Crystal	Space group	Method	Result
Ni5Cu2Ga2	C2/m	r²SCAN	size of the Ga NMR quadrupolar coupling CQ 16.4 MHz; highest ν_NQR(Ga) 8.42 MHz
KSrPmCl6	P-31c, no. 163	r2SCAN+rVV10	size of the Sr NMR quadrupolar coupling CQ 17.0 MHz; highest ν_NQR(Sr) 2.83 MHz; principal component of the electric field gradient at the chlorine site -2.91 ×10²¹ V/m²; chlorine electric field gradient (EFG) asymmetry parameter 0.70; size of the Cl NMR quadrupolar coupling CQ 5.75 MHz; highest ν_NQR(Cl) 3.10 MHz
CsRb2CeF6	P21/c, no. 14	r2SCAN+U	size of the Rb NMR quadrupolar coupling CQ 12.8 MHz; highest ν_NQR(Rb) 7.06 MHz
BaTiTeO6	P312, no. 149	r²SCAN	size of the Ti NMR quadrupolar coupling CQ 6.83 MHz; highest ν_NQR(Ti) 1.46 MHz; principal component of the electric field gradient at the tellurium site 0.005 ×10²¹ V/m²; tellurium electric field gradient (EFG) asymmetry parameter 0.00; principal component of the electric field gradient at the oxygen site 9.07 ×10²¹ V/m²; oxygen electric field gradient (EFG) asymmetry parameter 0.13